Calculated properties

[r2SCAN meta-GGA] the coincidence interface of tetragonal MoSi2(110) with Ti(0001), matched at 4:9 surface cells, rotated by 0.1°, Ti strained by 2.8% and 2.5% (remark: not checked against measurements; an idealized interface): work of separation between the interfacial MoSi2 layer and the rest of the MoSi2 = 3.75 J/m^2
[RPBE] coincidence interface of tetragonal MoSi2(110) with N-terminated WC-type TaN(0001), commensurate 4:9 interface supercell, rotated 0.1°, TaN strained 2.8%/2.5% (remark: not checked against measurements; an idealized interface): work of separation between the interfacial MoSi2 layer and the rest of the MoSi2 = 3.48 J/m^2
[rev-vdW-DF2] coincidence interface of tetragonal MoSi2(110) with two sheets of graphene, coincidence lattice of 4:13 surface meshes, azimuthal rotation 13.9°, graphene strained by 2.1% and 1.8% (remark: not checked against measurements; an idealized interface; its electronic or magnetic state is unsure): work of separation between the interfacial MoSi2 layer and the rest of the MoSi2 = 4.37 J/m^2
[RPBE] coincidence interface of tetragonal MoSi2(110) with Ti-terminated TiN(111), commensurate 4:9 interface supercell, rotated 0.1°, TiN strained 0.9%/0.6% (remark: not checked against measurements; an idealized interface): work of separation between the interfacial MoSi2 layer and the rest of the MoSi2 = 3.43 J/m^2